DFT results

compound  symmetry  system  theory  remark  result
Ti-Rh compound Ti₃Rh₅  Pbam  Pd_{Rh} defect (next to 6 Rh and 6 Ti), 10% Pd doping  DFT-LDA  doubtful: the average over energy may be far from the value at the Fermi level itself, and can even change the other way  DOS near EF (about ±0.4 eV) 0.540 states/eV per atom
Si₂As₃PO₁₄  P1  -  MACE-MPA-0 (machine-learned potential)  -  GH 73.34 GPa; modulus of elasticity (Hill average) 183.6 GPa; highest Γ-point phonon frequency of the simulation cell 1064 cm-1; E_mix (ref. SiP₂O₇ and SiAs₂O₇, both P21/c) 5.116 meV atom⁻¹; ν (Hill average) 0.252; polycrystalline longitudinal elastic wave velocity vl 7.358 km s⁻¹
PtNiSi2  Pm  neutral Si vacancy (next to 2 Ni, 4 Pt and 4 Si), 24-atom cell, from the pure elements  r2SCAN+rVV10  doubtful: it includes the strain energy of another functional's geometry  formation enthalpy 0.82 eV
TaSnSe4  P2/m  -  DFT-LDA  doubtful: it includes the strain energy of another functional's geometry  formation energy per atom -0.53 eV per atom